Simulation summary

compound	space group	system	theory	remark	density of electronic states g(E) within roughly 0.4 eV on either side of the Fermi level [states/eV per atom]
orthorhombic Ag14GaGe	Amm2, no. 38	neutral interstitial gallium (Ga(i)), 32-atom simulation cell	HISS	-	0.208
trigonal Y3Ag2Al	P-3m1, no. 164	neutral aluminum-on-yttrium antisite (Al(Y)) (next to 5 Ag, 3 Al and 6 Y), 36-atom simulation cell	HSE06 hybrid DFT	-	0.542
Mg4Pd2GaAl	P-6m2	In substituting for Pd (next to 3 Al and 8 Mg), 1 in 8	AM05	doubtful	0.254
hexagonal ZrSe	P63/mmc, no. 194	-	r2SCAN meta-GGA	-	0.373
In3S4	I41/amd	-	r2SCAN meta-GGA	-	0.329
tetragonal MgZr2Pt	P4mm, no. 99	neutral platinum-on-magnesium antisite (Pt(Mg)), 32-atom simulation cell	DFT (PBEsol)	-	0.552
orthorhombic Y2Pd4GaSn3	C222, no. 21	platinum incorporated on the palladium sublattice (Pt(Pd)) (site 2 of 3), 1-in-12 replacement	MS-B86bl	-	0.492
BaAgZn2	R3m	-	optB88-vdW	-	0.619
Pt3CuAl2	P4/mmm	neutral Cu-on-Al antisite, 24-atom cell	MS-PBEl	-	0.278
monoclinic ZrAu6Ag	C2/m, no. 12	neutral vacancy on the gold sublattice (V(Au)) (next to 1 Ag, 8 Au and 3 Zr), 32-atom simulation cell	r2SCAN meta-GGA	-	0.391
orthorhombic SrBiAs	Cmcm, no. 63	-	vdW-DF3-opt1	doubtful	0.370
IrNiSe4	C2/m	neutral Ir vacancy, 36-atom cell	r²SCAN+rVV10	-	0.417
hexagonal Ti2GeN	P63/mmc, no. 194	tungsten incorporated on the titanium sublattice (W(Ti)), 1-in-16 replacement	r²SCAN+SOC	-	0.528
orthorhombic LaZn5Ga2	Immm, no. 71	aluminum incorporated on the gallium sublattice (Al(Ga)), 1-in-8 replacement	HSE06 hybrid DFT	-	0.241
rhombohedral V2NbTa2C5	R-3m, no. 166	neutral niobium-on-vanadium antisite (Nb(V)), 40-atom simulation cell	HSE06 hybrid DFT	doubtful: the cells may differ in a second way, such as a distortion that only some of them made, so their differences needn't come from the stated change	0.300
tetragonal BaMgGa3	I-4m2, no. 119	-	DFT (PBEsol)	-	0.354